Formula & Symmetry & Case & Theory & Result \\
\hline
tetragonal VNa₂KO₄ & I4̄2m & at 2.5 GPa & DD-PBE0 & calculated E_gap 7.64 eV \\
tetragonal Zn₂IrSc & I4/mmm & - & GGA-PBEsol & cell volume per atom 14.9 Å³ per atom \\
monoclinic YO₂ & C2/m & - & r²SCAN & mean Y-site bond distance (CN = 7) 2.330 Å \\
hexagonal Ga₃Pd₂Sr & P6/mmm & - & GGA-PBEsol & calculated E_gap 0.00 eV \\